crystal, space group, functional, volume per atom [A^3/atom]
Zn₂Cd₃SSe₄, Imm2, DFT (PBEsol), 25